Computed values

formula & symmetry & case & method & strain-induced change in total energy [meV/atom] & mean in-plane normal stress in the tension-positive convention [GPa] \\
\hline
Sb2FeGaO6 & R3 & biaxially strained by -3% in the (0001) plane, cell otherwise fixed & PET-OMat-S (machine-learned potential) & 18.88 & -8.084 \\